Calculated properties

| Formula | Symmetry | System | Method | Remark | Result |
|---|---|---|---|---|---|
| Ir(CH2CH)(C2H4)* → Ir(CH2CH)* + C2H4* on Ir(100) | - | - | rev-vdW-DF2 | this method puts whole depositions too far uphill | reaction energy relative to isolated adsorbed species, without coadsorbate interactions 0.27 eV |
| Si3H8 adsorbed on Si-terminated NbSi2(10-12) precovered with 13.7 Si per nm² | - | 1.53 nm² cell | rev-vdW-DF2 | the layer has a lower arrangement that the search missed | max. Si-H bond length (adsorbate) 1.50 Å; r(Si–Si) within the adsorbate 2.35 Å |
| 2H-WSe2 | P63/mmc | O on Se's site next to a vacancy of W, 2H polytype, at the measured lattice, charge -2, C1 but nearly Cs symmetry, local vibrational mode: the 3rd highest of 3 | HSE06 | the ground state's spin is unsure; may lie within the host's longitudinal optical band | harmonic vibrational frequency (72-site supercell, single k-point) 321 cm⁻¹ |
| rutile TiO2 codoped with 1 Dy_Ti and 1 Ta_Ti per 16 f.u. | - | most stable of the configurations tested, unstressed, monoclinic Cm, axes as in ideal rutile with a ≤ b | PBEsol on r2SCAN+rVV10 geometries | not checked against measurements; the rutile cell can't hold a distortion that may lower it | average BEC of Ti along a 6.14 e; mean Born charge of titanium in the b direction 6.14 e; average c-axis Born charge of titanium 7.35 e; average BEC of Dy along a 4.45 e; mean Born charge of dysprosium in the b direction 4.45 e; average c-axis Born charge of dysprosium 5.02 e |
| α-cristobalite SiO2(101) with 4.9 single silanols per nm² | - | those unreacted O-H bonds that were held in place (4 per cell) around the step Hf-O-H* + SiCl4 → Hf-O-SiCl3* + HCl (earlier: HfCl4 binds at O-H and loses Cl as HCl, then H2O replaces the grafted group's Cl with OH, releasing HCl (three times)), 1.6 nm² cell | finite-field PBEsol | not checked against measurements; another conformer than in r2SCAN+rVV10; the product may have lower forms; each bond is taken as a local mode | total IR absorption intensity of these bonds' stretches in the step's product state (E-field along the surface normal) 34 km/mol |
| cassiterite (SnO2) | - | Ca on the Sn site (Ca_Sn), charge +1, spin 3/2, about Cs symmetry, nucleus: Sn with 6 O at 1.98 to 2.13 Å, 2.13 Å from the atom with the most spin | DD-PBE0 on HSE06 geometries | the ground state is unsure; the isotropic part lacks core polarization | Fermi contact term of the ¹¹⁹Sn hyperfine interaction 40.7 MHz; A_dip(¹¹⁹Sn) (A∥ = A_iso + 2A_dip) 1.37 MHz |
| beta-Ga2O3 | C2/m, no. 12 | Ge–Mg defect pair (Ge_Ga–Mg_Ga), ground-state configuration in each charge state | HSE06 | not checked against measurements | relaxation volume in charge state 0 1.8 Å^3; formation energy sensitivity to equibiaxial tensile strain in the (001) plane for the defect with charge 0, ∂E_form/∂ε -35 meV/%; strain derivative of the defect formation energy under uniaxial tension along [100], charge state 0 -19 meV/% |
| additional Be atom in porous low-k organosilicate (SiCOH) containing two CH3 groups for every three Si | - | in charge state 0, mean value across supercells | r2SCAN | the glass is a bond-switching model | Bader charge of beryllium (Be) at the beginning of the diffusion hop 1.75 e; total magnetisation at the starting point of the migration path 0.0 μ_B; Be nearest-neighbor distance before migration 1.43 Å; deformation energy of the glass, initial site of the hop 8.68 eV |
| reaction cyclo[C(CH3)(NCH3)N(CH3)SiH]* → SiHC(CH3)(NCH3)2* on Ni/Si-terminated NiSi(010) (axes b < a < c) | - | - | rev-vdW-DF2 | this method missed its lab check | E_a from the adsorbed reactant 0.25 eV |
| CoSi | P2_13, no. 198 | randomly located oxygen interstitial defects (O_i), 6.2 per 100 host sites, ferromagnetic initial configuration | PBEsol | - | typical nearest-neighbor distance d(O–O) 3.49 Å; typical distance d(O–Co) to the closest Co atom 1.86 Å; typical distance d(O–Si) to the closest Si atom 1.72 Å; typical nearest-neighbor distance d(Co–Co) 2.63 Å; typical distance d(Co–Si) to the closest Si atom 2.27 Å; typical nearest-neighbor distance d(Si–Si) 2.62 Å |
| added carbon atom in amorphous Ti42C17N41 | - | single supercell, highest saddle of the minimax percolating path, d(N) = 1.37 Å, d(Ti) = 2.12, 2.16, 2.68 Å, ZPE-uncorrected | PBEsol on rescaled r2SCAN geometries | not checked against measurements; a most stable site has a host atom moved to another place, and a lower one may have been missed; one hop may have a higher saddle; an unconverged hop may be higher; exchange with the host's own atoms wasn't searched, and may be easier; for H in metallic glasses such barriers are mostly above the measured ones; a learned potential made the glass | energy barrier to diffusion E_diff 1.88 eV |
| BaTiO3/BaZrO3 superlattice (perovskite structure, (001) orientation) | - | 3/1 superlattice, fully relaxed, space group Pmc2₁, pseudocubic axes with a ≤ b | LDA | the same calculation in PBEsol on the r2SCAN+rVV10 structure missed its lab check | electronic contribution to the permittivity along a 5.54; optical dielectric constant along the b axis 5.54; ε_∞ (E ∥ c) 5.90 |
| Si dangling bond with two Si and one O back bonds near the Si(001)/HfSiO4 interface | - | 0.6 Å into the Si from interface 2, the lower (001) face of Si against HfSiO4, total charge 0, reaction: Si-Cl + H2O → Si-OH + HCl | HSE06 | one path at one site in one model; not checked against measurements | energy of the final configuration relative to an isolated uncharged passivated centre and one H2O molecule in vacuum 0.74 eV |
| reaction MoH2Cp2* → MoH2(Cp)* + (Cp)* on Si-terminated tetragonal MoSi2(112) precovered with 6.1 Cl per nm² | - | slab cell with a surface area of 1.65 nm² | optB88-vdW//rev-vdW-DF2 | the same calculation in rev-vdW-DF2 missed its lab check on clean surfaces' barriers; the surface itself rearranges; includes a transfer of charge that depends on the cell, and is probably overstated; the layer rearranges into a higher form than its reference, and a lower one may exist; the search may have missed a lower arrangement of the layer; may include a further rebuilding of the surface; DFT didn't follow the whole path | E_a from the adsorbed reactant 2.65 eV |
| HfO2 | Pca2_1, no. 29 | C–F defect pair (C_O–F_O), charge +2, spin 1/2, on the O site with 3 Hf at a mean 2.10 Å and the O site with 3 Hf at a mean 2.10 Å, about C1 symmetry, nucleus: O with 4 Hf at 2.12 to 2.23 Å, 4.61 Å from the atom with the most spin | HSE06 | the electron may be partly the host's own | ¹⁷O HFC principal value A_ii (lowest in magnitude) -5.65 MHz; oxygen-17 hyperfine interaction tensor eigenvalue with the middle absolute value -5.70 MHz; ¹⁷O A-tensor eigenvalue of largest magnitude -9.96 MHz; core-polarization contribution to the ¹⁷O isotropic hyperfine coupling constant 1.03 MHz |
| amorphous oxide of In and Ga in the atomic ratio 1:5 | - | O atom (neighbours Ga at 1.83 Å (which has 4 O), Ga at 1.92 Å (5 O), In at 2.14 Å (5 O); 2.6 Å from the defect) at an O vacancy holding one H (charge +1; as H on metal; the missing O was bonded to 1 In and 2 Ga; nearest metals Ga at 2.0 Å, In at 2.1 Å, Ga at 3.0 Å, Ga at 3.1 Å and Ga at 3.6 Å) | LAK on r2SCAN geometries | such values missed their lab check; a learned potential made the glass | ¹⁷O quadrupole coupling C_Q (eQV_zz/h) 6.27 MHz; η_Q 0.43 |
| Ru(PhEt)(chd) adsorbed on Ru(10-15) precovered with 5.9 O per nm² | - | 1.69 nm² cell, PhEt: ethylbenzene, chd: 1,3-cyclohexadiene | RPBE//rev-vdW-DF2 | the same calculation in rev-vdW-DF2 missed its lab check on clean surfaces; a bond is so stretched that an adsorbate may be little more than its pieces; the layer rearranges into a higher form than its reference, and a lower one may exist; the search may have missed a lower arrangement of the layer | binding energy to the surface (negative if bound) 0.24 eV |
| gaseous AlCl2(OCH2CF3) | - | name: dichloro(2,2,2-trifluoroethoxo)aluminium | G0W0@ωB97X-D3(BJ)//ωB97X-D3(BJ) | not checked against measurements | binding energy of occupied level 2, counted from the highest, with levels of like energy grouped 12.1 eV; binding energy of occupied level 3, counted from the highest, with levels of like energy grouped 12.3 eV; binding energy of occupied level 4, counted from the highest, with levels of like energy grouped 12.5 eV; binding energy of occupied level 5, counted from the highest, with levels of like energy grouped 12.7 eV; binding energy of occupied level 6, counted from the highest, with levels of like energy grouped 13.6 eV; binding energy of occupied level 7, counted from the highest, with levels of like energy grouped 14.6 eV |
| GeO2(110) (rutile, initially clean) + 2.8 HF(ads) per nm² | - | 1.07 nm² slab cell | r2SCAN+rVV10 | sensitive to the slab's thickness | average Bader charge on added F atoms coordinated to 1 Ge -0.74 e; ⟨d(F–Ge)⟩ for added F bonded to 1 Ge 1.772 Å |
| interstitial O atom in the vicinity of the a-HfO2/a-In2O3 interface | - | layer: amorphous HfO2, distance from interface 2: 3.0 Å, bonded atoms: 3 Hf + 1 O (charge 0), 3 Hf (charge -2) | HISS | one site in one model; shallow levels aren't counted | stable charge state at the VBM of amorphous In2O3 0.00 e; most stable charge state when E_F lies at the CBM of a-In2O3 -2 e |
| amorphous Ga-Zn oxide (Ga:Zn = 1:1) | - | O atom (neighbours Ga at 1.86 Å (which has 4 O), Ga at 1.86 Å (3 O), Zn at 2.01 Å (4 O); 2.89 Å from the defect) at an O vacancy holding one H (charge 0; as H on metal; the missing O was bonded to 2 Ga and 1 Zn; nearest metals Ga at 1.8 Å, Ga at 1.8 Å, Ga at 3.5 Å, Zn at 3.6 Å and Zn at 3.6 Å) | HSE06 on r2SCAN geometries | a learned potential made the glass; this form is never the stable one in HSE06 | spin-up minus spin-down s-electron count in the atomic PAW sphere 0.010 electrons; atomic p spin population (PAW sphere) 0.063 electrons |
| NiSi2 | Fm-3m, no. 225 | Sb in solid solution, Δμ_i ≤ 0 and vacancy E_f ≥ 0 as the only bounds on the rich limits, no limits from other compounds | optB86b-vdW on r2SCAN geometries | the same calculation in r2SCAN missed its lab check; this route is in doubt | equilibrium activation energy Q for diffusion via Si vacancies in the Ni-rich limit, measured from its lowest-energy site 0.73 eV; equilibrium activation energy for diffusion by the Si vacancy mechanism, relative to its most stable site (Si-rich limit) 1.22 eV |
| scission of Al(C2H5)I2* into AlI2* and C2H5* on Al-terminated ZrAl3 (110) in the D0₂₃ (ZrAl3-type) structure | - | - | harmonic transition-state theory on rev-vdW-DF2 | this method missed its lab check on barriers; the saddle has no imaginary mode on a rigid slab | log10 of the forward rate constant in s⁻¹ at 200 °C 9.9; log10 of the forward rate constant in s⁻¹ at 300 °C 10.3; log10 of the forward rate constant in s⁻¹ at 400 °C 10.6; log10 of the site-normalized backward rate constant in s⁻¹ at unit coverages, 300 °C 10.7; log10 of the reaction probability per incident gas molecule at 300 °C 0.0 |
| W_Al at the NiAl(110)/α-quartz SiO2(0001) coincidence interface with O-terminated SiO2 | - | 1.74 nm² of interface per solute atom, surface cell ratio 15:8, relative rotation 30°, residual SiO2 strain 2.9% / 0.8% | r2SCAN | not checked against measurements; an idealized interface, with no sites tried inside the SiO2; the partner has distorted; the conductor would break within itself first; the fracture surfaces are metastable; the bare oxygen-rich face may have a lower form | free-surface segregation energy from a substitutional site in bulk NiAl (negative if bound), solute on the NiAl fracture surface -0.55 eV |